| compound | symmetry | system | functional | computed E_g^dir [eV] |
|---|---|---|---|---|
| C7H7ClO4 | P-1 | +3% biaxial strain in the (010) plane | DSH | 5.892 |